Computed values

Formula, Space group, Functional, Remark, Formation energy [eV/atom], experiment
wolframite nickel tungstate, -, DFT (PBEsol), not the ground state, -1.7, formation enthalpy -1128 kJ/mol (298 K)
InGa4As2Sb3, "Imm2, no. 44", MACE-MPA-0+D3(BJ) (machine-learned potential), -, -0.1, -
Ti2Au2CuZnAl2, P-4m2, WC, doubtful: it includes the strain energy of another functional's geometry, -0.4, -
BaZnSn, "C2/m, no. 12", DFT (PBEsol), -, -0.5, -